DFT results

When Ge on the P site in zinc-blende indium phosphide (F-43m, no. 216) (charge 0, spin 1/2, about C1 symmetry, nucleus: In with 3 P at 2.54 to 2.57 Å and 1 Ge at 2.70 Å, 2.7 Å from the atom with the most spin) is calculated with DD-PBE0 on HSE06 geometries (remark: sensitive to the k-mesh; the isotropic part lacks core polarization), the isotropic part of the ¹¹⁵In hyperfine interaction is 53.6 MHz and the ¹¹⁵In dipolar hyperfine coupling T (A∥ = A_iso + 2T) is 55.4 MHz.

We ran PBEsol on HSE06 geometries on a complex of an O self-interstitial and Mo on the In site in cubic indium oxide (charge 0, spin 1/2, on the In site with 6 O at a mean 2.19 Å, about C1 symmetry, nucleus: In with 6 O at 2.13 to 2.24 Å, 3.42 Å from the atom with the most spin) (remark: the isotropic part lacks core polarization) and found that its isotropic part of the ¹¹⁵In hyperfine interaction is 236 MHz and its ¹¹⁵In dipolar hyperfine coupling T (A∥ = A_iso + 2T) is 2.59 MHz.

When a complex of a Ga vacancy and In on the Ga site in wurtzite gallium nitride (P63mc, no. 186) (charge 0, spin 3/2, about Cs symmetry, nucleus: In with 4 N at 2.06 to 2.15 Å, part of the defect, 3.22 Å from the atom with the most spin) is calculated with r2SCAN on HSE06 geometries (remark: the isotropic part lacks core polarization), the isotropic part of the ¹¹⁵In hyperfine interaction is -31.4 MHz and the ¹¹⁵In dipolar hyperfine coupling T (A∥ = A_iso + 2T) is 0.79 MHz.

We ran PBEsol on HSE06 geometries on a complex of interstitial F and Li on the Zn site in IGZO (P2/m, no. 10) (Ga and Zn ordered in rows, charge -1, spin 1/2, about C1 symmetry, nucleus: In with 6 O at 2.14 to 2.23 Å, 5.04 Å from the atom with the most spin) (remark: the isotropic part lacks core polarization) and found that its isotropic part of the ¹¹⁵In hyperfine interaction is -4.59 MHz and its ¹¹⁵In dipolar hyperfine coupling T (A∥ = A_iso + 2T) is 0.19 MHz.